Computed values

A sheet of InSe (-1.5% biaxial strain in its plane) was studied in PW91, where its ionization energy equals 6.1 eV.

A nanosheet of Bi₂Te₃ was studied in GGA-PBEsol, where its ionization energy equals 5.3 eV.

A nanosheet of Bi₃SbTe₆ was studied in DFT-LDA, where its ionization energy equals 5.3 eV.

Within HSE06@PBE, a nanosheet of Pt₃SeS₅ (biaxial strain ε_∥ = +0.75%) (remark: doubtful) is found to have an ionization energy of 7.0 eV.

A sheet of CdI2 (+0.8% biaxial strain in its plane) was studied in HSE, where its ionization energy equals 7.0 eV.

A sheet of WMoSe4 (+1% biaxial strain in its plane) was studied in GGA-PBEsol, where its ionization energy equals 5.3 eV.

A sheet of PbPS3 was studied in GGA-PBEsol, where its ionization energy equals 6.0 eV.

Within PBE0@PBE, a nanosheet of PbSeO₃ (biaxial strain ε_∥ = -0.75%) is found to have an ionization energy of 7.2 eV.

Within GGA-PBE, a sheet of SnP2S6 (+4% biaxial strain in its plane) is found to have an ionization energy of 6.5 eV.

A nanosheet of In₆Se₅S (biaxial strain ε_∥ = +2%) was studied in GGA-PBE (remark: doubtful), where its ionization energy equals 5.9 eV.

A nanosheet of SnZrS₄ (biaxial strain ε_∥ = +1%) was studied in GGA-PBEsol, where its ionization energy equals 6.6 eV.

A nanosheet of CuMgCl₄ was studied in PBE+D3, where its ionization energy equals 6.9 eV.

A nanosheet of InI was studied in GGA-PBEsol, where its ionization energy equals 4.7 eV.

Within PW91, a nanosheet of HgMgCl₄ is found to have an ionization energy of 7.7 eV.

A nanosheet of GaSe was studied in GGA-PBE, where its ionization energy equals 5.8 eV.

Within HSE, a nanosheet of Zr₄S₅Se₃ is found to have an ionization energy of 6.4 eV.

Within rSCAN, a nanosheet of BiSbSe₂Te (biaxial strain ε_∥ = +0.75%) is found to have an ionization energy of 5.9 eV.

A nanosheet of Hf₃SSe₃Te₂ was studied in DFT-LDA, where its ionization energy equals 5.1 eV.

Within HSE, a sheet of VReS4 (+3% uniaxial strain along a shortest lattice vector) is found to have an ionization energy of 6.1 eV.

Within GGA-PBE, a nanosheet of SnO₂ (-1% in-plane uniaxial strain perpendicular to the shortest lattice vector) is found to have an ionization energy of 8.4 eV.

A sheet of WTe2 was studied in GGA-PBEsol, where its ionization energy equals 4.8 eV.

Within revPBE, a nanosheet of MoWS₂Se₂ (remark: doubtful) is found to have an ionization energy of 5.2 eV.

Within GGA-PBEsol, a nanosheet of MoWS₄ (biaxial strain ε_∥ = +0.75%) is found to have an ionization energy of 5.9 eV.

Within PBE0@PBE, a sheet of BiSbSeTe2 (-3% biaxial strain in its plane) (remark: doubtful: the step to a band edge, which was taken from another method's bands, may not hold here) is found to have an ionization energy of 5.2 eV.

Within PBE+D3, a nanosheet of AsP (biaxial strain ε_∥ = -0.75%) is found to have an ionization energy of 4.4 eV.

Within PBE0@PBE, a nanosheet of BiSbTe₃ is found to have an ionization energy of 5.7 eV.

Within DFT-LDA, a nanosheet of GeSb₂Se₄ (remark: doubtful) is found to have an ionization energy of 5.6 eV.

A sheet of GeSSe was studied in HSE (remark: doubtful), where its ionization energy equals 6.6 eV.

Within r²SCAN, a nanosheet of GeScSbTe₄ (remark: doubtful) is found to have an ionization energy of 6.0 eV.

A nanosheet of MoWO₆ (-1% in-plane uniaxial strain perpendicular to the shortest lattice vector) was studied in HSE06@PBE (remark: doubtful), where its ionization energy equals 9.8 eV.

A sheet of InGaSe2 (+0.8% uniaxial strain in its plane, at right angles to a shortest lattice vector) was studied in HSE06+D3(BJ) (remark: doubtful: the step to a band edge, which was taken from another method's bands, may not hold here), where its ionization energy equals 6.3 eV.

A nanosheet of MoW₂S₄Se₂ (biaxial strain ε_∥ = +2%) was studied in HSE06@PBE (remark: doubtful), where its ionization energy equals 6.0 eV.